Within r²SCAN+rVV10//rev-vdW-DF2, the reaction N$_2$H$_4$* + F* → NH$_2$NH* + HF* on Mo(110) precovered with 7.1 F per nm² (1.12 nm² cell) (remark: the same calculation in rev-vdW-DF2 missed its lab check on clean surfaces' barriers; the layer rearranges into a higher form than its reference, and a lower one may exist) is found to have an activation energy relative to the separately adsorbed reactants of 0.75 eV and a transition-state energy relative to that on the clean surface, both referenced to the gas phase of -0.09 eV. the reaction cyclo[C(CH3)CH2CH2CHCH]* → MeCpH* + H* on Ru(0001) (MeCpH: 1-methylcyclopentadiene) was studied in rev-vdW-DF2 (remark: not checked against measurements), where its energy change of the surface reaction, each species adsorbed on its own equals -0.46 eV. The reaction GeCl4 → GeCl3* + Cl* on Ge(100)-(2×1):H with one H per dimer atom (1.28 nm² cell) was studied in rev-vdW-DF2//r²SCAN+rVV10 (remark: not checked against measurements), where its ΔE$_{rxn}$ (separated reactants → adsorbed products) equals -0.74 eV. Within DFT-HSE06, $\mathrm{Si_{In}}$-$\mathrm{O_{i}}$ in cubic In$_2$O$_3$ (charge +2, spin 1/2, on the In site with 6 O at a mean 2.19 Å, about C1 symmetry, nucleus: O with 1 Si at 1.77 Å and 2 In at 2.21 to 2.25 Å, 2.36 Å from the atom with the most spin) (remark: the sign means little, as η is near 1) is found to have a ¹⁷O quadrupole coupling constant of -3.26 MHz and a quadrupole asymmetry parameter of 0.97. Within DFT (LDA), an uncharged 180° domain wall in an NbOI2-type monolayer of NbOI2 (at +2% strain along the metal-oxygen chain axis with the other axis held, started between two pairs of chains, two walls per 4 cells) (remark: not checked against measurements; the wall may be at a saddle, and functionals differ widely) is found to have a σ$_{DW}$ (negative if stripe domains are more stable) of -0.04 meV/Å, a wall width (from the steepest gradient between rows) of 4.3 Å and a max. polar off-centering between DWs divided by the monodomain value of 0.99. MoO2Cl2 adsorbed on a full inhibitor layer of HCOOH (bound by HCOOH + OH* → CHO2* + H2O; 4.1 per nm²) on amorphous SiO$_2$ film surface with an areal OH density of 4.1/nm² (1.45 nm² cell) was studied in HSE06-D3(BJ)//r²SCAN+rVV10 (remark: not checked against measurements; one patch of a glass that a learned potential made; the slab has a lower form), where its E$_{ads}$ of the molecule (negative = bound) equals -1.00 eV. Within PBEsol on r²SCAN+rVV10 geometries, a shorted capacitor of wurtzite Al0.75Sc0.25N (0001) between Si-ended NiSi2(111) electrodes (8 cation planes thick, ordered alloy with zigzag chains of the rarer cation, fluorite-type NiSi2 strained to fit the film, abrupt single-domain model) (remark: the same calculation in r2SCAN+rVV10 missed its lab check; includes any change in the interface's bonding) is found to have an electron barrier change ΔΦ$_n$ upon polarization switching (away from the electrode minus toward it) of 0.10 eV. HexSH adsorbed on hydroxylated monoclinic HfO2(-111), with 2.3 terminal OH and 2.3 bridging OH per nm² (coverage 0.76 per nm², intact) was studied in rev-vdW-DF2//r²SCAN+rVV10 (remark: not checked against measurements), where its E$_{ad}$ (negative values indicate attraction to the surface) equals -1.18 eV. Within LAK on r²SCAN geometries, a Zn atom (bonded to 4 O at 1.92 to 2.19 Å) in amorphous InGaZnO4 of low density (5.53 g/cm³) (defect-free, quenched sample 8) (remark: such values missed their lab check; a learned potential made the glass) is found to have a ⁶⁷Zn C_Q of 46.2 MHz. the reaction chd* → cyclo[CH2CHCHCHCHCH]* + H* on Si-terminated hexagonal MoSi2(10-11) (chd: 1,3-cyclohexadiene) was studied in r²SCAN+rVV10//rev-vdW-DF2 (remark: the same calculation in rev-vdW-DF2 missed its lab check), where its reaction barrier measured from the adsorbed reactant equals 1.22 eV and its transition-state energy relative to the gas-phase reactant equals -0.47 eV. Within PBEsol ΔSCF on r²SCAN+rVV10 geometries, a surface O atom (bonded to 3 Ga; 1.9 Å below the surface's top heavy atom; one of 4 alike) of hydroxylated β-Ga2O3(010), with 5.8 terminal OH and 5.8 bridging OH per nm² (remark: its lab check passed, but had no case like this) is found to have an O 1s core ionization energy (vacuum-level reference, calibrated using one measured peak) of 535.73 eV and an O 1s binding energy shift relative to the substrate peak of -0.04 eV. Within transition-state theory on rev-vdW-DF2//r²SCAN+rVV10, the reaction Si2H6(g) → SiH3* + SiH3* (dissociative adsorption) at the two atoms of one dimer (bare Si and bare Si) on Si(001)-(2×1) with all other surface sites capped by H (2.36 nm² cell) (remark: r2SCAN+rVV10 missed its lab check on barriers) is found to have a base-10 logarithm of the rate constant (s⁻¹) at 800 °C, with the adsorbed state as the initial state of 10.7 and a base-10 logarithm of the rate constant (s⁻¹) at 1000 °C, with the adsorbed state as the initial state of 11.1.